First-principles data

## Sr2Ru3O8 in C2/m, (31-1) surface, ending in O over O and Ru
r²SCAN results
surface energy: 0.93 J/m²

## yttrium nickel silicide (YNi6Si6) in P-4b2, (001) slab, outermost layer a half-occupied layer of Y, subsurface 2 Si
r²SCAN results
surface energy: 1.62 J/m²

## iron tungsten telluride (FeWTe2) in P3m1
r2SCAN+rVV10 results
calculated band gap with spin-orbit coupling: 0.00 eV

## Cu8O7 in Cm, (100) surface, ending in O over O and 4 Cu
r²SCAN results
work function: 5.96 eV

## m-ZrO2, S substitutional on O, site 4e at 0.43 0.17 0.66, in the growth that favours it most
r2SCAN with HSE06 band edges results
remark: further charges may be stable
formation energy with Fermi level at valence band top (charge -2): 12.36 eV

## MgSb4Se7 in P-3m1, (0001) surface, ending in Se over Sb and Se, from the bulk band edges
HSE results
ionization potential: 5.19 eV

## MgBe2N2 in P-3m1, (10-12) surface, ending in N over Be, from the bulk band edges
r²SCAN results
electron affinity: 0.29 eV

## CdCu2GeSe3S(010) surface in Cm, outermost layer a half-occupied layer of CuSe, subsurface CuSe, from the bulk band edges
r²SCAN results
electron affinity: 5.19 eV